When atomic Rh adsorbed on Al/Rh-terminated RhAl(110) precovered with 3.0 I per nm² (1.01 nm² surface supercell) is calculated with optB88-vdW//rev-vdW-DF2 (remark: the same calculation in rev-vdW-DF2 missed its lab check on clean surfaces), the formation energy with solid elemental Rh as reference is 0.58 eV and the E_ads − E_ads(clean surface), positive if weaker is -0.35 eV.
When an In atom (with a share of the trapped electrons; neighbours O at 2.10, 2.13, 2.26, 2.36 and 2.36 Å; nearest metal Zn at 3.00 Å; 2.18 Å from the defect) at an O vacancy (charge 0; the missing O was bonded to 2 In and 2 Zn; nearest metals Zn at 1.8 Å, In at 2.2 Å, In at 2.2 Å, Zn at 2.4 Å and Zn at 3.1 Å) in amorphous ternary oxide containing indium and zinc in a mole ratio of 1 to 3 is calculated with DFT (r2SCAN) (remark: a learned potential made the glass; it may ionize in a larger cell), the ns(defect) − ns(no defect) within the same atom's sphere is 0.05.
We ran LAK on r²SCAN geometries on an O atom (bonded to 1 In and 3 Ga; 2.77 Å from the defect) at interstitial H (charge -1; as H on metal; nearest metals Ga at 1.6 Å, In at 2.1 Å, Ga at 2.8 Å, Ga at 2.8 Å and Ga at 2.8 Å) in amorphous In-Ga oxide (In:Ga = 1:2) (remark: such values missed their lab check; a learned potential made the glass; usually not the lowest form at this charge) and found that its C_Q(¹⁷O) is -1.93 MHz.
We ran hybrid DFT (HSE06) on Ga on Si's site near the interface of amorphous SiO2 on amorphous InGaZnO4 (0.3 Å into the amorphous SiO2 from interface 2, at a site bonded to 4 O) (remark: one site in one model) and found that its net spin magnetic moment in charge state +1 is 0.00 Bohr magnetons, its Ga–O bond length, the shortest bond of the Ga atom, in charge state +1 is 1.741 Å and its IAO-based partial atomic charge on Ga at total charge +1 is 1.17 e.
We ran DFT (r2SCAN) on a Ga atom (bonded to 5 O; 3.69 Å from the defect) at an O vacancy (charge 0; the missing O was bonded to 2 In and 2 Zn; nearest metals In at 1.8 Å, In at 1.9 Å, Zn at 2.0 Å, Zn at 2.6 Å and Ga at 3.7 Å) in amorphous In-Ga-Zn oxide (In:Ga:Zn = 5:1:6) (remark: such values missed their lab check; a learned potential made the glass) and found that its ⁷¹Ga quadrupolar coupling constant C_Q is -10.6 MHz and its asymmetry parameter of the nuclear quadrupole interaction is 0.52.
We ran rev-vdW-DF2 on the band of the antisymmetric Si-C stretch of CH3 bonded to Si (mixed with the rock of CH3 bonded to Si; N-Si stretch of Si bonded to three C and N; the higher in wavenumber of 2 such; one mode per cell) at the reacting site after the step SiMe3Cl → SiMe3* + Cl* on bare TiN(100) surface (1.2 nm² supercell) (remark: such values missed their lab check in r2SCAN+rVV10; the product may have lower forms) and found that its vibrational frequency in the harmonic approximation is 710 cm^-1.
We ran transition-state theory on rev-vdW-DF2 on r²SCAN+rVV10 geometries on one Ar atom on free-standing monolayer 1H-MoS2 with a vacancy of one Mo and three of its S neighbours (cut from the upper face) (remark: not checked against measurements; the defect has reconstructed, with an atom moved to another site; rough, by a factor of ten or more; no tunnelling) and found that its log₁₀ of the per-pore translocation rate in s⁻¹ from gas at 25 °C and 1 bar is -63.0 and its log₁₀ of the per-pore translocation rate in s⁻¹ from gas at 400 °C and 1 bar is -24.4.
We ran r²SCAN+rVV10 on wz-AlN:Zn,Ge with 12.5% Zn and 12.5% Ge as percentages of all cation sites (σ = 0, Al36Zn6Ge6N48 SQS (one configuration), lowest path found for P reversal of 48 f.u., no constraint on the path) (remark: not checked against measurements) and found that its energy barrier for polarization reversal is 89.4 meV per formula unit.
When an As dangling-bond defect (two As–Ga back bonds, one As–Al) in the interfacial region of Al2O3 on As-terminated GaAs(001) (1.0 Å into the GaAs from interface 2, the lower As-terminated (001) face of GaAs against Al2O3, total charge -1, reaction: As-H + H in a bond of the channel → bare As + H2) is calculated with HISS + transition-state theory with a kT/h prefactor (remark: one path at one site in one model; a route with other bond changes is lower; the bonds that change differ from those named; not checked against measurements), the log10(kf/s⁻¹) with zero-point energy correction at 125 °C is -1.9, the log10(kf/s⁻¹) with zero-point energy correction at 400 °C is 4.4, the log10 kr (s⁻¹, ZPE-corrected, T = 125 °C) is -2.1 and the log10 kr (s⁻¹, ZPE-corrected, T = 400 °C) is 4.3.
We ran ωB97M-V/SMD//B3LYP-D4 with no outer waters on the aqueous conversion of [Ce(C2H6O7P2)(OH)(H2O)5]⁺ (dodecahedral, singlet, ligand bound by 2 phosphoryl O, protonated at alcohol O and phosphoryl O ×2) to [Ce(C2H6O7P2)(OH)(H2O)4]⁺ (capped trigonal prismatic, singlet, ligand bound by 2 phosphoryl O, protonated at alcohol O and phosphoryl O ×2) (balanced by liquid water; ligand, in any protonation state: 1-hydroxyethane-1,1-diphosphonate) (remark: not checked against measurements) and found that its ΔG° at 25 °C is 8.7 kJ/mol.
When a Zn atom (bonded to 4 O; 2.64 Å from the defect) at interstitial H (charge +1; as a hydroxyl; nearest metals Zn at 2.3 Å, Ga at 2.6 Å, Ga at 2.6 Å, Zn at 2.6 Å and Zn at 2.7 Å) in amorphous ternary oxide containing gallium and zinc in a mole ratio of 1 to 1 is calculated with HSE06 on r²SCAN geometries (remark: such values missed their lab check; a learned potential made the glass), the zinc-67 quadrupolar coupling C_Q is 26.3 MHz.
When adsorbed Ti(CH3)Cl3 on the silicon-terminated (111) surface of C54-phase TiSi2 already bearing 5.9 iodine adatoms per square nanometer (1.36 nm² surface supercell) is calculated with optB88-vdW//rev-vdW-DF2 (remark: the layer has a lower arrangement that the search missed; a rough estimate, and no saddle; the path's top lies elsewhere), the molecular penetration barrier of the covering layer, gas-phase reference is 0.57 eV.
We ran PBEsol ΔSCF on r²SCAN+rVV10 geometries on a surface Zn atom (bonded to 3 O, and to N of the adsorbate; 1.3 Å below the adsorbate-free surface's top heavy atom) beside intact adsorbed trisilylamine on hydroxylated wurtzite ZnO(0001) (5.6 bridging OH/nm²) (coverage 0.92 × 10¹⁴ cm⁻²) (remark: its lab check passed, but had no case like this; the slab has an unscreened polarization field; the slab's own field lowers the top's lines by roughly 0.2 eV against the substrate's; its calibration, in a metal, may not carry over; at best metastable, as a reacted form is lower; a bond of the surface opens) and found that its EB(Zn 2p3/2) (adsorbate-free surface E_vac = 0, calibrated to one experimental line) is 1024.48 eV.
When an In atom (bonded to 6 O; 3.79 Å from the defect) at an O vacancy holding one H (charge -1; as H on metal; the missing O was bonded to 3 Ga; nearest metals Ga at 1.7 Å, Ga at 2.0 Å, Ga at 2.2 Å, Ga at 3.0 Å and Zn at 3.3 Å) in a-InGaZnO4 cooled at a rate of 3 × 10¹² K/s is calculated with LAK on r²SCAN geometries (remark: such values missed their lab check, which had only other elements; a learned potential made the glass; metals trap two of the electrons, and in HSE06 such forms are almost never as stable as charge +1), the ¹¹⁵In quadrupolar coupling constant C_Q is 211 MHz.
When SiCl4* dissociation to SiCl3* + Cl* at the (111) surface of nickel is calculated with harmonic transition-state theory on optB88-vdW//rev-vdW-DF2 (remark: the same calculation in rev-vdW-DF2 missed its lab check on barriers), the log10 of the forward rate constant in s⁻¹ at 200 °C is 8.2, the log10 of the forward rate constant in s⁻¹ at 300 °C is 8.9, the log10 of the forward rate constant in s⁻¹ at 400 °C is 9.5, the log10(k_rev/s⁻¹) at 300 °C, per site at unit coverages is -3.8 and the base-10 logarithm of the reactive sticking coefficient at 300 °C is -2.1.
We ran r²SCAN on PBEsol geometries on a random distribution of W on the Al sublattice of Al2Cu (I4/mcm, tetragonal) (Al-site fraction 18%, overall site fraction 11.9/100) (remark: a cell changed shape, which a film might not allow) and found that its approximate percentage of the projected density of states at EF on Cu atoms is 34 %, its approximate percentage of the projected density of states at EF on Al atoms is 17 % and its approximate percentage of the projected density of states at EF on W atoms is 49 %.
We ran DFT-LDA on polar orthorhombic (Pca21) ZrO2 with Mg on 6.25% of the cation sites and Ta on 12.5% of the cation sites (zero stress, one Zr26Ta4Mg2O64 SQS supercell, coherent switching path through the t-phase) (remark: the same calculation in r2SCAN+rVV10 missed its lab check; real films switch at far lower fields) and found that its forward intrinsic coercive field (maximum-slope estimate from the switching path) is 8.3 MV/cm and its Ec,int from the path's maximum slope, backward direction is 11.1 MV/cm.
When Cd_Ga-Mn_Ga in wurtzite GaN (q = -1, S = 2, approx. Cs point group) is calculated with r²SCAN on HSE06 geometries, the total spin population on the Cd atoms is 0.00 electrons, the total spin population on the Ga atoms is 0.12 electrons, the total spin population on the Mn atoms is 3.71 electrons and the total spin population on the N atoms is 0.17 electrons.
We ran r²SCAN on r²SCAN+rVV10 geometries on an S atom (in F2S; bonded to 2 F, and to 3 Co of the surface) of reacted SF4 (split into F2S (on Co) and 2 × F (on Co)) on clean Co(0001) surface (coverage 1.19 × 10¹⁴ cm⁻²) (remark: other products may be lower) and found that its initial-state Bader charge of S (no core hole) is 0.83 e, its Bader charge of S with the core hole (hole charge included) is 0.42 e and its change in adsorbate Bader electron population from the ground state to the core-hole state (overestimates electron transfer) is 1.11.
When interstitial O near the interface of SiO2 on Si(111) (2.9 Å into the amorphous SiO2 from interface 1, bonded to 1 O + 1 Si at charge 0, bonded to 2 Si at charge -2, Fermi level at the VBM of Si, against O2 molecules) is calculated with DFT (r2SCAN) (remark: one site in one model; includes a wider rearrangement of the stack; not checked against measurements), the ΔEf, charge state -2 is 0.83 eV.
We ran DFT (PBEsol) on monoclinic (P21/c) HfO2 with Se on 6.25% of the anion sites (stress-free, Hf32O60Se4 cell) (remark: not checked against measurements) and found that its ⟨ε∞⟩ is 5.53.
We ran rev-vdW-DF2 on the band of the symmetric Rh-C stretch of CH3 bonded to two Rh (one mode per cell) at the reacting site after the step OMe* → O* + CH3* (earlier: OMe is adsorbed alone) on clean Rh(111) surface (1.0 nm² supercell) (remark: the product may have lower forms) and found that its avg. bond length (stretching bonds) is 2.146 Å.
When a Si dangling bond (backed by two Si and one O) near the interface of HfO2 on Si(001) (0.6 Å into the Si from interface 2, the lower (001) face of Si against HfO2, total charge 0, reaction: Si-H + H2O → Si-OH + H2) is calculated with r²SCAN+rVV10 (remark: one path at one site in one model; not checked against measurements), the forward activation energy is 1.67 eV, the back-reaction barrier, Eb,rev is 2.54 eV and the ΔE = E_final − E_initial is -0.87 eV.
When Be_Ga-In_Ga in beta-Ga2O3 (charge +1, spin 1, on the Ga site with 4 O at a mean 1.84 Å and the Ga site with 6 O at a mean 2.00 Å, about C1 symmetry, nucleus: In with 6 O at 2.06 to 2.26 Å, part of the defect, 2.26 Å from the atom with the most spin) is calculated with hybrid DFT (HSE06) (remark: the isotropic part lacks core polarization), the Fermi contact hyperfine parameter a of ¹¹⁵In is -38.8 MHz and the axial hyperfine parameter b for indium-115 (with A∥ = a + 2b) is -0.77 MHz.
When Ga-on-As substitution close to the HfO2/GaAs(110) heterointerface (7.3 Å from interface 1 toward the GaAs bulk, top (110) GaAs/HfO2 boundary, bonds to 4 Ga) is calculated with hybrid DFT (HSE06) (remark: one site in one model; one charge is only metastable; this method missed its lab check; includes rebonding), the defect level above the GaAs VBM for a change of charge from +2 to +1 with atoms frozen in the initial-state geometry is 0.19 eV, the relaxation energy after the vertical transition from charge +2 to +1 is 0.56 eV and the offset ΔQ of the potential energy minima in the configuration coordinate diagram, +2/+1 is 7.3 amu^½ Å.
When a Ga atom (bonded to 4 O; to 5 O without the defect; 2.24 Å from the defect) at an O vacancy (charge +2; the missing O was bonded to 3 Ga; nearest metals Ga at 2.2 Å, Ga at 2.3 Å, Ga at 2.3 Å, Ga at 3.4 Å and In at 3.4 Å) in amorphous ternary oxide containing indium and gallium in a mole ratio of 1 to 5 is calculated with LAK on r²SCAN geometries (remark: such values missed their lab check; a learned potential made the glass), the ⁷¹Ga quadrupolar coupling constant C_Q is 17.2 MHz.
When the recoil ejection of Cl from the surface of amorphous HfO2 with 6.7 OH per nm², then modified (added HCl: 0.8 per nm²) (Cl bonded to 1 surface Hf atom and 1.27 Å lower than the highest atom, initial velocity along the outward normal, 1.19 nm² supercell, T = 0 K) is calculated with HSE06 on r²SCAN geometries (remark: not checked against measurements; a learned potential made the glass), the energy cost of removing a neutral chlorine atom with all atomic positions fixed is 5.68 eV.
When a Fe_Al center in wurtzite AlN (charge 0, spin 5/2, about C3v symmetry, nucleus: N with 3 Al at 1.88 Å and 1 Fe at 1.97 Å, 1.97 Å from the atom with the most spin) is calculated with hybrid DFT (HSE06), the p-orbital spin population in the atom's PAW sphere is 0.104 electrons.
We ran transition-state theory on HSE06-D3(BJ)//r²SCAN+rVV10 with a ωB97M-V cluster correction on the etch step (*O)3SiF + HCl(g) → (*O)2SiClF + *OH (HCl breaking the Si-O back bond; once the site has reacted with 1 HF) on dehydroxylated α-quartz SiO2(0001) with siloxane bridges (1.44 nm² supercell) (remark: r2SCAN+rVV10 missed its lab check on barriers) and found that its log10(r/s⁻¹) for barrier crossing per vacant site from the gas at 1 Torr and 25 °C is -19.5, its log10(r/s⁻¹) for barrier crossing per vacant site from the gas at 1 Torr and 250 °C is -10.2, its log10(r/s⁻¹) for barrier crossing per vacant site from the gas at 1 Torr and 600 °C is -5.1, its base-10 logarithm of the first-order rate constant in s⁻¹ for reaction of the adsorbed reactant at 25 °C is -14.0 and its base-10 logarithm of the first-order rate constant in s⁻¹ for reaction of the adsorbed reactant at 250 °C is -3.4.
We ran DD-r²SCAN on Al_Si-N_Si in diamond cubic Si (total magnetic moment 0 μB for q = 0 and 1 μB for q = -1) (remark: the carrier changes its orbital on the way; from an extrapolated curve; such barriers missed their lab check, and real ones can be far lower) and found that its classical electron-capture energy barrier from the crossing of the configuration-coordinate curves, initial charge 0 is 0.09 eV.
When vacant N site near the boundary between non-crystalline Al2O3 and non-crystalline Si3N4 (interface 2, depth 1.2 Å into a-Si3N4, 3 silicon neighbors) is calculated with HISS (remark: one site in one model; a metastable level in HSE06; the defect moves or rebonds away from this site; the same calculation in HSE06 missed its lab check), the E(+1/0) − EV, with EV of amorphous Si3N4 is 3.00 eV and the E(0/-1) − EV, with EV of amorphous Si3N4 is 2.67 eV.
When a N3≡Ga• dangling bond near the Al2SiO5/GaN(0001) interface (0.9 Å into the GaN from interface 1, the Ga face, (0001), of GaN against Al2SiO5, total charge 0, reaction: among the atoms of Ga• + H2, a step that breaks H-H and forms Ga-H) is calculated with RPBE (remark: one path at one site in one model; the end was held apart, and is no minimum; not checked against measurements), the ΔE = E_final − E_initial is 0.49 eV.